{"formula": "CaAl2O4", "sg": "P21/m", "case": "K substituting for Ca, 1 in 4", "xc": "DFT (PBEsol)", "remark": "doubtful: the moment doesn't fit the electron count, so bands are partly filled on this k-mesh", "calculated largest E_g near the Fermi energy [eV]": 5.146, "calculated gap between the highest occupied and lowest unoccupied levels [eV]": 0.000}
{"formula": "Fe₃IrSi₄", "sg": "R3, rhombohedral", "case": "neutral Fe_Ir defect, supercell of 32 atoms", "xc": "hybrid DFT (HSE06)", "average DOS within approximately ±0.4 eV of the Fermi level [states/eV per atom]": 0.202, "spin polarization near the Fermi level [%]": 2.92, "M_tot per cell [μB]": 18.89, "maximum spin magnetic moment on a single atom [μB]": 2.043}